Ta3Mo2 (R-3m), substitutional Zr on the Ta site (next to 7 Mo and 7 Ta), substitution level 1/21 by r2SCAN+D3(BJ)-ATM -> substitution energy E_sub 0.6 eV
EuPtGe (P213), Sr substituting for Eu, 1 in 8 by PET-OMat-S (machine-learned potential) -> substitution energy E_sub 0.1 eV